NiIn4 (110) surface (Cmce, orthorhombic), spin polarization neglected; r²SCAN+rVV10; specific surface energy: 0.67 J/m²
CuAu2O4 (213) surface (I41/a, tetragonal); r²SCAN+U+rVV10 (remark: may be polar); specific surface energy: 1.60 J/m²
FeGa(AsO4)2 (I-4, tetragonal); r²SCAN+U; D_calc: 3.30 g/cm^3; energy relative to competing phases: 32 meV/atom
CsBeScSe3 (Cmcm, orthorhombic), arsenic dopant on a selenium site (AsSe); r²SCAN, against HSE06's band edges; acceptor CTL w.r.t. VBM: 0.84 eV; deepest defect level measured from the nearest band edge: 0.84 eV; defect PL peak position: 1.16 eV; classical capture barrier: 0.60 eV
Yb4ZrN4 (101) surface (C2/m, monoclinic); DFT-r2SCAN; specific surface energy: 0.97 J/m²
V2Mo2O11 (010) surface (Pmn21, orthorhombic); DFT-r2SCAN; E_vac − E_VBM: 8.17 eV
VO (Pm-3m); DFT-r2SCAN; largest atomic magnetic moment: 0.63 μ_B; μ0M: 0.05 T; absolute value of the spin polarization at EF: 15 %; lowest energy among non-FM spin configurations, referenced to FM: -7.7 meV per magnetic atom
BeAl2C2 (P63/mmc, hexagonal); DFT-r2SCAN; B0: 178 GPa
In2HfI6 (P21/c, monoclinic), tellurium dopant on an iodine site (TeI); r²SCAN+rVV10, against HSE06's band edges; dopant acceptor ionization energy EA − EV: 0.78 eV; deepest defect level measured from the nearest band edge: 0.78 eV
TiPt2Cd (I4/mmm), (001) surface; DFT-r2SCAN; work function Φ: 4.25 eV
CoNi2 (P63/mmc, hexagonal); DFT-r2SCAN; ΔHf: 0.01 eV atom⁻¹
HfTa2N (P4/nmm, tetragonal); DFT-r2SCAN; calculated bandgap: 0.00 eV
Bi17Se2 (R-3m); r²SCAN+rVV10; ΔHf: -0.06 eV atom⁻¹
Na3AuTe2Br12 (P-1, triclinic); r²SCAN+rVV10; magnetization M: 0.00 Bohr magnetons per atom
KCu3Ni3Sc(P2O7)4 (P1, triclinic); r²SCAN+U; B0: 122 GPa
Ca15Mg6Sb4As2S12 (001) surface (C2/m, monoclinic); r²SCAN+rVV10; E_vac − E_VBM: 3.73 eV